Na3NiRh3S8 (R-3m)
functional: r2SCAN
nearest neighbours (Ni–S): 2.30 Å
nearest neighbours (Rh–S): 2.38 Å
nearest neighbours (Na–S): 2.84 Å

MnPdPtO6 (P-31c)
functional: r2SCAN
nearest neighbours (Mn–O): 1.93 Å
nearest neighbours (Pd–O): 1.99 Å
nearest neighbours (Pt–O): 1.99 Å

Sc2MnSnC (P4/mmm)
functional: r2SCAN
nearest neighbours (Mn–C): 2.05 Å
nearest neighbours (Sc–C): 2.28 Å
nearest neighbours (Sc–Sn): 3.07 Å

CsMo3O8 (P-3m1)
functional: r²SCAN+U
nearest neighbours (Mo–O): 1.72 Å
nearest neighbours (Cs–O): 3.26 Å

Ta5Nb6Pd (Immm)
functional: r2SCAN
nearest neighbours (Ta–Nb): 2.79 Å
nearest neighbours (Nb–Pd): 2.83 Å

NaSr2CeS4 (P2/m)
functional: r²SCAN+rVV10
nearest neighbours (Ce–S): 2.84 Å
nearest neighbours (Na–S): 2.90 Å
nearest neighbours (Sr–S): 2.95 Å

Mg5In4Al (P4/mmm)
functional: r2SCAN
nearest neighbours (Mg–Al): 2.93 Å
nearest neighbours (Mg–In): 3.06 Å

BaAl2SnS6 (C2/c)
functional: r²SCAN+rVV10
nearest neighbours (Al–S): 2.21 Å
nearest neighbours (Sn–S): 2.51 Å
nearest neighbours (Ba–S): 3.15 Å

PtCuAu6 (P4/mmm)
functional: r2SCAN
nearest neighbours (Au–Au): 2.81 Å
nearest neighbours (Cu–Au): 2.84 Å
nearest neighbours (Pt–Au): 2.86 Å

TiIr2Zn (P4/mmm)
functional: r2SCAN
nearest neighbours (Ti–Ir): 2.64 Å
nearest neighbours (Ir–Zn): 2.65 Å

Rb3IF8 (P63mc)
functional: r2SCAN
nearest neighbours (I–F): 2.01 Å
nearest neighbours (Rb–F): 2.79 Å

Sc2Cu2Zn (Immm)
functional: r2SCAN
nearest neighbours (Cu–Cu): 2.38 Å
nearest neighbours (Cu–Zn): 2.52 Å
nearest neighbours (Sc–Cu): 2.69 Å

C26H38N4NiO4 (P-1)
functional: r²SCAN+rVV10
nearest neighbours (H–C): 1.08 Å
nearest neighbours (C–O): 1.28 Å
nearest neighbours (N–C): 1.29 Å
nearest neighbours (C–C): 1.37 Å
nearest neighbours (Ni–O): 2.00 Å

Mg2Zn3Al (R-3m)
functional: r2SCAN
nearest neighbours (Zn–Al): 2.60 Å
nearest neighbours (Mg–Zn): 3.04 Å

Sb3AsS6 (Cmc21)
functional: r²SCAN+rVV10
nearest neighbours (As–S): 2.26 Å
nearest neighbours (Sb–S): 2.48 Å

Li2HgSI2 (Cmc21)
functional: r²SCAN+rVV10
nearest neighbours (Hg–S): 2.36 Å
nearest neighbours (Li–S): 2.47 Å
nearest neighbours (Li–I): 2.73 Å

Cs3Tb3NpS8 (R-3m)
functional: r²SCAN+rVV10
nearest neighbours (Np–S): 2.72 Å
nearest neighbours (Tb–S): 2.76 Å
nearest neighbours (Cs–S): 3.48 Å

GdCrIrO6 (P-31c)
functional: r²SCAN+U
nearest neighbours (Ir–O): 1.94 Å
nearest neighbours (Cr–O): 1.95 Å
nearest neighbours (Gd–O): 2.32 Å

Ba4Zn4Al (P42/n)
functional: r2SCAN
nearest neighbours (Zn–Al): 2.61 Å
nearest neighbours (Ba–Zn): 3.38 Å

MgInSn6 (P4/mmm)
functional: r2SCAN
nearest neighbours (In–Sn): 3.22 Å
nearest neighbours (Mg–Sn): 3.22 Å
nearest neighbours (Sn–Sn): 3.22 Å

KPuIrO6 (C2/m)
functional: r2SCAN
nearest neighbours (Ir–O): 1.88 Å
nearest neighbours (Pu–O): 1.96 Å
nearest neighbours (K–O): 2.89 Å

MoCr2Ga (P42/mmc)
functional: r2SCAN
nearest neighbours (Cr–Cr): 2.38 Å
nearest neighbours (Mo–Mo): 2.43 Å
nearest neighbours (Cr–Ga): 2.68 Å

C26H36N2O6P2 (P-1)
functional: r²SCAN+rVV10
nearest neighbours (C–H): 1.08 Å
nearest neighbours (C–C): 1.39 Å
nearest neighbours (C–O): 1.45 Å
nearest neighbours (C–N): 1.46 Å
nearest neighbours (P–O): 1.47 Å

Ba2CuSe2I2 (I4/mmm)
functional: r²SCAN+rVV10
nearest neighbours (Cu–Se): 2.44 Å
nearest neighbours (Ba–Se): 3.30 Å
nearest neighbours (Cu–I): 3.45 Å

Y2CoGaC (P4/mmm)
functional: r2SCAN
nearest neighbours (Co–C): 1.83 Å
nearest neighbours (Y–C): 2.51 Å
nearest neighbours (Y–Ga): 3.10 Å

WFe2Be (Fm-3m)
functional: r2SCAN
nearest neighbours (Fe–Be): 2.48 Å
nearest neighbours (W–Fe): 2.48 Å

CdSb2S3Br2 (C2/m)
functional: r²SCAN+rVV10
nearest neighbours (Sb–S): 2.46 Å
nearest neighbours (Cd–S): 2.61 Å
nearest neighbours (Cd–Br): 2.71 Å

CuAs2O6 (C2/c)
functional: r2SCAN
nearest neighbours (As–O): 1.64 Å
nearest neighbours (Cu–O): 1.93 Å

Sc4Co3Pd (P4/mmm)
functional: r2SCAN
nearest neighbours (Sc–Co): 2.73 Å
nearest neighbours (Sc–Pd): 2.79 Å

Ca2CrF6 (P21/c)
functional: r²SCAN+U
nearest neighbours (Cr–F): 1.99 Å
nearest neighbours (Ca–F): 2.18 Å

Zr2MoAg (P4/mmm)
functional: r2SCAN
nearest neighbours (Zr–Mo): 2.86 Å
nearest neighbours (Zr–Ag): 3.02 Å

LaMg2Zn (F-43m)
functional: r2SCAN
nearest neighbours (La–Mg): 3.14 Å
nearest neighbours (La–Zn): 3.14 Å
nearest neighbours (Mg–Mg): 3.14 Å